Simulation summary

Within r²SCAN+rVV10 with HSE06 band edges, Fdd2 Au2O3(010) on Fd-3m La2Zr2O7(110) is found to have an Ev(Au2O3) - Ev(La2Zr2O7) of 0.26 eV and an Ec(Au2O3) - Ec(La2Zr2O7) of -2.79 eV.